Computed values

Q: What does DFT-r2SCAN give for Sr₅MgZn₄ (space group P4/mmm)?
A: The Zn 3d orbital occupancy per atom is 10 and the occupied Zn 3d band centre relative to E_F is -7.17 eV.

Task: estimate the r2SCAN+rVV10 result for BaTe2 (space group I4/mcm).
Answer: Ba 5p orbital occupancy per atom 6.0, occupied Ba 5p band center relative to the valence band maximum -13.57 eV, Te 5s orbital occupancy per atom 1.9, occupied Te 5s band center relative to the valence band maximum -10.97 eV, Te 5p orbital occupancy per atom 4.7 and occupied Te 5p band center relative to the valence band maximum -2.50 eV

Q: What does DFT-r2SCAN give for ScIr4Al3 (space group P4/mmm)?
A: The Sc 3d orbital occupancy per atom is 2.0, the occupied Sc 3d band centre relative to E_F is -3.84 eV, the Ir 5d orbital occupancy per atom is 8.1, the occupied Ir 5d band centre relative to E_F is -3.88 eV, the Al 3p orbital occupancy per atom is 2.2 and the occupied Al 3p band centre relative to E_F is -5.16 eV.

Task: estimate the DFT-r2SCAN result for Hf₄Ni₁₅Ga (space group P4/mmm).
Answer: Hf 5d orbital occupancy per atom 3.3, occupied Hf 5d band centre relative to E_F -3.37 eV, Ni 3d orbital occupancy per atom 8.9, occupied Ni 3d band centre relative to E_F -2.10 eV, Ga 4s orbital occupancy per atom 1.3 and occupied Ga 4s band centre relative to E_F -7.44 eV

Task: estimate the DFT-r2SCAN result for Rh₂ZnB₂ (space group I4/mmm).
Answer: Rh 4d orbital occupancy per atom 8.3, occupied Rh 4d band centre relative to E_F -3.68 eV, Zn 3d orbital occupancy per atom 10, occupied Zn 3d band centre relative to E_F -7.49 eV, B 2p orbital occupancy per atom 2.3 and occupied B 2p band centre relative to E_F -5.31 eV

Q: What does DFT-r2SCAN give for CaGaSn (space group P6₃/mmc)?
A: The Sn 5p orbital occupancy per atom is 3.3 and the occupied Sn 5p band centre relative to E_F is -2.83 eV.

Q: What does r2SCAN+rVV10 give for Rb2ZrIBr5 (space group I4mm)?
A: The Rb 4p orbital occupancy per atom is 6.0, the occupied Rb 4p band center relative to the valence band maximum is -9.88 eV, the Zr 4d orbital occupancy per atom is 2.5, the I 5p orbital occupancy per atom is 5.4, the occupied I 5p band center relative to the valence band maximum is -1.10 eV and the Br 4p orbital occupancy per atom is 5.5.

Task: estimate the DFT-r2SCAN result for Sc₃Pt₂Ga₃ (space group P6̄2m).
Answer: Ga 4p orbital occupancy per atom 2.3 and occupied Ga 4p band centre relative to E_F -2.84 eV

Q: What does DFT-r2SCAN give for MgZrPd₂Ga₂ (space group P3̄m1)?
A: The Zr 4d orbital occupancy per atom is 3.1, the occupied Zr 4d band centre relative to E_F is -2.26 eV, the Pd 4d orbital occupancy per atom is 9.3, the occupied Pd 4d band centre relative to E_F is -3.54 eV, the Ga 4s orbital occupancy per atom is 1.3 and the occupied Ga 4s band centre relative to E_F is -6.74 eV.

Task: estimate the DFT-r2SCAN result for BaAl2O(BO3)2 (space group R32).
Answer: O 2p orbital occupancy per atom 5.1 and occupied O 2p band center relative to the valence band maximum -2.55 eV

Task: estimate the DFT-r2SCAN result for CdGaIO₆ (space group P3̄1c).
Answer: I 5p orbital occupancy per atom 1.4, occupied I 5p band center relative to the valence band maximum -5.90 eV, O 2p orbital occupancy per atom 5.0 and occupied O 2p band center relative to the valence band maximum -2.31 eV

Task: estimate the r2SCAN+U result for Ca₄Zn₃FeSi₈O₂₄ (space group P1).
Answer: Zn 3d orbital occupancy per atom 10, occupied Zn 3d band center relative to the valence band maximum -5.60 eV, Fe 3d orbital occupancy per atom 6.2, occupied Fe 3d band center relative to the valence band maximum -3.26 eV, Si 3p orbital occupancy per atom 0.9 and occupied Si 3p band center relative to the valence band maximum -6.74 eV

Task: estimate the DFT-r2SCAN result for YPdZnIn (space group F4̄3m).
Answer: In 5s orbital occupancy per atom 1.2, occupied In 5s band centre relative to E_F -6.09 eV, In 5p orbital occupancy per atom 2.7 and occupied In 5p band centre relative to E_F -2.64 eV

Task: estimate the r2SCAN+rVV10 result for C₁₃H₁₉NO₃ (space group P2₁).
Answer: N 2p orbital occupancy per atom 3.4 and occupied N 2p band center relative to the valence band maximum -3.84 eV

Task: estimate the DFT-r2SCAN result for Mg2ZnS3 (space group Cc).
Answer: Zn 3d orbital occupancy per atom 10, occupied Zn 3d band center relative to the valence band maximum -5.46 eV, S 3p orbital occupancy per atom 5.4 and occupied S 3p band center relative to the valence band maximum -1.66 eV

Q: What does DFT-r2SCAN give for Nd₆Pd₁₃Zn₄ (space group Im3̄m)?
A: The Nd 5d orbital occupancy per atom is 2.1, the occupied Nd 5d band centre relative to E_F is -2.61 eV, the Pd 4d orbital occupancy per atom is 9.4, the occupied Pd 4d band centre relative to E_F is -3.12 eV, the Zn 3d orbital occupancy per atom is 10 and the occupied Zn 3d band centre relative to E_F is -7.28 eV.

Q: What does r2SCAN+rVV10 give for Na₂ZnSn₂S₆ (space group Fdd2)?
A: The Zn 3d orbital occupancy per atom is 10, the occupied Zn 3d band center relative to the valence band maximum is -5.44 eV, the Sn 5s orbital occupancy per atom is 1.2, the occupied Sn 5s band center relative to the valence band maximum is -7.96 eV, the Sn 5p orbital occupancy per atom is 2.0 and the S 3p orbital occupancy per atom is 4.8.

Task: estimate the r2SCAN+rVV10 result for K3Ba2UTe6 (space group C2/m).
Answer: K 3p orbital occupancy per atom 6.0, occupied K 3p band center relative to the valence band maximum -13.42 eV, Ba 5p orbital occupancy per atom 6.0, occupied Ba 5p band center relative to the valence band maximum -12.52 eV, U 6d orbital occupancy per atom 2.6 and U 5f orbital occupancy per atom 2.9

Task: estimate the DFT-r2SCAN result for K5NpO6 (space group C2/m).
Answer: K 3p orbital occupancy per atom 6.0, occupied K 3p band center relative to the valence band maximum -12.16 eV, Np 6d orbital occupancy per atom 1.8, occupied Np 6d band center relative to the valence band maximum -2.53 eV, Np 5f orbital occupancy per atom 3.5 and occupied Np 5f band center relative to the valence band maximum -1.57 eV

Q: What does DFT-r2SCAN give for Sc₄AuSnN₂ (space group P6̄m2)?
A: The Sc 3d orbital occupancy per atom is 1.7, the occupied Sc 3d band centre relative to E_F is -2.72 eV, the Au 5d orbital occupancy per atom is 9.6, the occupied Au 5d band centre relative to E_F is -4.91 eV, the Sn 5s orbital occupancy per atom is 1.5 and the occupied Sn 5s band centre relative to E_F is -7.47 eV.

Task: estimate the DFT-r2SCAN result for V8N (space group P42/mnm).
Answer: V 3d orbital occupancy per atom 3.9, occupied V 3d band centre relative to E_F -1.42 eV, N 2p orbital occupancy per atom 4.1 and occupied N 2p band centre relative to E_F -5.99 eV

Q: What does r2SCAN+rVV10 give for Ba₃CaY₃Te₈ (space group R3̄m)?
A: The Ba 5p orbital occupancy per atom is 6.0, the occupied Ba 5p band centre relative to E_F is -14.58 eV, the Y 4d orbital occupancy per atom is 1.9, the Te 5s orbital occupancy per atom is 1.8, the occupied Te 5s band centre relative to E_F is -11.62 eV and the Te 5p orbital occupancy per atom is 5.0.

Task: estimate the DFT-r2SCAN result for Sr₃PdSn₃Ge₂ (space group P6̄2m).
Answer: Pd 4d orbital occupancy per atom 9.4, occupied Pd 4d band centre relative to E_F -3.21 eV, Sn 5s orbital occupancy per atom 1.6, occupied Sn 5s band centre relative to E_F -7.27 eV, Sn 5p orbital occupancy per atom 2.9 and occupied Sn 5p band centre relative to E_F -2.82 eV

Q: What does DFT-r2SCAN give for CeHO (space group R-3m)?
A: The H 1s orbital occupancy per atom is 1.2 and the occupied H 1s band center relative to the valence band maximum is -4.00 eV.

Q: What does DFT-r2SCAN give for Y₃Ni₂AuIn₃ (space group P6̄2m)?
A: The Y 4d orbital occupancy per atom is 2.1, the occupied Y 4d band centre relative to E_F is -2.03 eV, the Ni 3d orbital occupancy per atom is 8.9, the occupied Ni 3d band centre relative to E_F is -1.54 eV, the Au 5d orbital occupancy per atom is 9.5 and the occupied Au 5d band centre relative to E_F is -5.27 eV.

Q: What does r2SCAN+U give for Cs₈Fe₂O₇ (space group P2₁/c)?
A: The Cs 5p orbital occupancy per atom is 5.9, the occupied Cs 5p band center relative to the valence band maximum is -8.67 eV, the Fe 3d orbital occupancy per atom is 5.8, the occupied Fe 3d band center relative to the valence band maximum is -4.59 eV, the O 2p orbital occupancy per atom is 5.3 and the occupied O 2p band center relative to the valence band maximum is -1.43 eV.

Task: estimate the DFT-r2SCAN result for CuInSn (space group F-43m).
Answer: Cu 3d orbital occupancy per atom 9.7, occupied Cu 3d band centre relative to E_F -3.67 eV, In 5s orbital occupancy per atom 1.3, occupied In 5s band centre relative to E_F -5.60 eV, In 5p orbital occupancy per atom 2.0 and occupied In 5p band centre relative to E_F -3.97 eV

Q: What does DFT-r2SCAN give for InZrF5 (space group P21/c)?
A: The F 2p orbital occupancy per atom is 5.5 and the occupied F 2p band center relative to the valence band maximum is -4.36 eV.

Q: What does r2SCAN+rVV10 give for CsBi₂CuS₄ (space group Cmc2₁)?
A: The Cs 5p orbital occupancy per atom is 6.0, the occupied Cs 5p band center relative to the valence band maximum is -8.40 eV, the Bi 6s orbital occupancy per atom is 1.9, the occupied Bi 6s band center relative to the valence band maximum is -10.68 eV, the Bi 6p orbital occupancy per atom is 2.2 and the Cu 3d orbital occupancy per atom is 9.7.

Task: estimate the r2SCAN+rVV10 result for Y₅SnTe₅ (space group C2/m).
Answer: Y 4d orbital occupancy per atom 2.0, Sn 5s orbital occupancy per atom 1.4, occupied Sn 5s band centre relative to E_F -7.63 eV, Sn 5p orbital occupancy per atom 3.3, occupied Sn 5p band centre relative to E_F -1.91 eV and Te 5s orbital occupancy per atom 1.7

Task: estimate the DFT-r2SCAN result for Y2FeIr4Si3 (space group P-4m2).
Answer: Y 4d orbital occupancy per atom 2.1, occupied Y 4d band centre relative to E_F -2.95 eV, Fe 3d orbital occupancy per atom 6.6, occupied Fe 3d band centre relative to E_F -3.34 eV, Ir 5d orbital occupancy per atom 8.1 and occupied Ir 5d band centre relative to E_F -3.52 eV

Task: estimate the r2SCAN+rVV10 result for Ba₈BiSb₃Br₄ (space group R3̄m).
Answer: Ba 5p orbital occupancy per atom 6.0, occupied Ba 5p band center relative to the valence band maximum -13.38 eV, Bi 6s orbital occupancy per atom 1.8, occupied Bi 6s band center relative to the valence band maximum -8.98 eV, Bi 6p orbital occupancy per atom 5.0 and occupied Bi 6p band center relative to the valence band maximum -0.43 eV